At the HSE06 hybrid DFT level, the (010) facet of monoclinic Al2Ge2O7 (P21/c) (film thickness 4.8 Å) shows a computed minimum direct band gap of 4.899 eV.
According to SevenNet-0 (machine-learned potential), monoclinic Cr2Rh3Pt4 (C2/m) (remark: not the ground state) has a B0 of 223 GPa.
According to r2SCAN+rVV10, a two-dimensional crystal of rhombohedral VSe2 (R3m) (1L nanosheet) has a conduction band minimum below the vacuum level of 5.25 eV.
According to DFT-LDA, a substitutional S impurity at the Se site in a sheet of HgTeSe2 (1 of 24 replaced) has a computed largest spacing between adjacent energy levels near the Fermi level of 1.423 eV and a computed E_LUMO − E_HOMO of 1.423 eV.